DFT results

compound  system  functional  remark  closest Rh-Ta contact distance between the two sides of the interface [Å]
coincidence interface of Rh(111) with bcc Ta(110)  6:5 interface supercell, azimuthal rotation 19.5°, misfit strain of -0.4% and -2.4% taken up by Ta  r2SCAN meta-GGA  an idealized interface  2.46